| compound | case | theory | remark | result |
|---|---|---|---|---|
| amorphous InGaZnO4 (cooled at 270 K/ps) | Ga atom (bonded to 4 O; 3.19 Å from the defect) at an O vacancy (charge 0; the missing O was bonded to 2 In and 1 Zn; nearest metals Zn at 1.7 Å, In at 1.8 Å, In at 2.3 Å, Ga at 3.2 Å and Ga at 3.2 Å) | DFT (r2SCAN) | such values missed their lab check; a learned potential made the glass | gallium-71 quadrupolar coupling C_Q -14.5 MHz; η (EFG) 0.76 |
| SiO2(101) (α-cristobalite) with 4.9 F nm⁻² | reaction Si* + F* + HNMe2(g) → Si(NMe2)* + HF(g) at a top Si atom (originally bonded to 3 O and 1 F), 1.63 nm^2 surface supercell | ωB97M-V//r2SCAN+rVV10 | not checked against measurements | reaction energy of the ligand uptake step 0.59 eV |